Calculated properties

crystal & symmetry & functional & bulk modulus [GPa] \\
\hline
CdBeS$_{2}$ & I$\bar{4}$2d & DFT-r2SCAN & 76 \\
LaMgNiIn3 & Pmma & DFT-r2SCAN & 69 \\
MoCr$_{4}$Al & F$\bar{4}$3m & DFT-r2SCAN & 240 \\
Sc2PtAu & P4/mmm & DFT-r2SCAN & 132 \\